DFT results

Crystal, Symmetry, Functional, Volume [Å³ per atom]
TaW3S5Te3, P3m1, r2SCAN+D3(BJ), 21